Computed values

[DFT-PBEsol] Pt4Ag5 [I4/mmm], neutral silver-on-platinum antisite defect (Ag_Pt), 27-atom supercell, Ag-rich conditions: E_f = -0.1 eV
[DFT-HSE06] LaZrNi8B2 [P6/mmm], neutral Zr-on-Ni antisite (6-fold site), 36-atom cell, from the pure elements (remark: doubtful: it includes the strain energy of another functional's geometry): E_f = -0.1 eV